Calculated properties

K2ZrOsO6 (Fm-3m) | DFT-r2SCAN | formation energy: -2.23 eV/atom